Computed values

[HSE06] Tl2CdTiO4 (thallium cadmium titanium oxide) [I-4]: 50th-percentile optical transition energy = 7.313 eV
[HSE06] AlCu2BS4 [C2]: 50th-percentile optical transition energy = 7.665 eV
[HSE06+D3(BJ)] Bi2OS2 [P4/nmm]: 50th-percentile optical transition energy = 3.736 eV
[SCAN+rVV10] ZrTeSe4 [P2/m], Hf_{Zr} defect, 1 in 4: 50th-percentile optical transition energy = 2.691 eV
[r2SCAN+rVV10] SnSi3 [P1]: 50th-percentile optical transition energy = 2.810 eV
[r2SCAN] NaK3H4S4 [P1]: 50th-percentile optical transition energy = 8.616 eV
[PBEsol] InTaO4 (indium tantalum oxide) [I4_1md]: 50th-percentile optical transition energy = 6.549 eV
[SCAN+rVV10] Mg2NH [Fd-3m]: 50th-percentile optical transition energy = 6.056 eV